crystal & symmetry & case & functional & remark & log10 of the vacancy concentration per host atom required to trap 50% of the P at 100 °C & log10 of the vacancy concentration per host atom required to trap 50% of the P at 400 °C & log10 of the vacancy concentration per host atom required to trap 50% of the P at 800 °C \\
\hline
IrO$_2$ & P4$_2$/mnm & V_Ir–P complex & r2SCAN & not checked against measurements & -102.0 & -56.7 & -35.7 \\